DFT results

Crystal & Symmetry & Method & Shear modulus [GPa] & Elastic modulus (E) [GPa] & experiment \\
\hline
Mg2SnO4 & P4122 & r²SCAN+rVV10 & 75 & 193 & - \\
RbSc$_3$Ti$_2$N$_6$ & P-3m1 & DFT (r2SCAN) & 108 & 270 & - \\
HfNiP & Pnma & DFT (r2SCAN) & 97 & 251 & - \\
Sc$_3$Ge$_6$SbTe$_{12}$ & P-1 & r²SCAN+rVV10 & 27 & 66 & - \\
In$_4$TiSe$_2$S$_6$ & R3m & r²SCAN+rVV10 & 22 & 59 & - \\
Mg6NiFeO8 & P4/mmm & r²SCAN+U & 119 & 291 & - \\
LiW$_3$Si$_6$ & P4/nmm & r²SCAN+rVV10 & 112 & 268 & - \\
Li$_2$BeZnGa$_2$As$_4$ & P-4m2 & r²SCAN+rVV10 & 52 & 124 & - \\
YNb$_3$O$_6$ & Cm & DFT (PBEsol) & 105 & 261 & - \\
AcNb3O9 & Pna21 & DFT (r2SCAN) & 74 & 194 & - \\
Au & R-3m & r²SCAN+rVV10 & 18 & 51 & Au (Fm-3m): shear modulus 28.5 GPa (polycrystal, hard drawn), Young's modulus 80 GPa \\
Sc$_2$O & P-3m1 & r²SCAN+rVV10 & 77 & 188 & - \\
Cs2Ba4CuZn4Ge4Si25 & I-4 & DFT (r2SCAN) & 52 & 125 & - \\
Co$_3$Ir$_2$Pt & P3m1 & DFT (r2SCAN) & 117 & 306 & - \\
Zr$_2$SiAsSeS & P-4m2 & DFT (LDA) & 67 & 172 & - \\
Sr$_3$La$_2$Pb$_3$ & P6$_3$/mcm & DFT (r2SCAN) & 21 & 52 & - \\
Cu$_{13}$O$_7$ & P2/c & r²SCAN+U+rVV10 & 4 & 12 & - \\
TmCuO2 & Pnnm & DFT (r2SCAN) & 60 & 154 & - \\
RbSm$_3$Hf$_4$Sb$_2$Te$_2$O$_{24}$ & P-3 & DFT (r2SCAN) & 45 & 115 & - \\
MnTi$_4$SnO$_{12}$ & Cmmm & r²SCAN+U & 116 & 296 & - \\
ScHf$_2$TaC$_4$ & R-3m & DFT (r2SCAN) & 178 & 428 & - \\
U$_2$BiSe & R-3m & DFT (r2SCAN) & 32 & 82 & - \\
Au$_2$In & I4/mmm & DFT (r2SCAN) & 11 & 31 & - \\
L10 CuAu & P4/mmm & DFT (r2SCAN) & 28 & 80 & CuAu (fcc, Fm-3m): Young's modulus 102.97 GPa (polycrystal) \\